Simulation summary

| Formula | Space group | System | Theory | Frequency below which phonons contribute 50% of κ_L in 100 nm grains [cm^-1] | Frequency below which phonons contribute 90% of κ_L in 100 nm grains [cm^-1] |
|---|---|---|---|---|---|
| RbYTe2 | P63/mmc | at 300 K | r²SCAN+rVV10 | 56 | 132 |
| BeS | P6₃mc, No. 186 | at T = 600 K | r²SCAN | 195 | 285 |
| BiCoTeO6 | P-31c | at 300 K | r²SCAN+U | 103 | 318 |
| InAlN2 | I-42d | at 600 K | r²SCAN | 96 | 319 |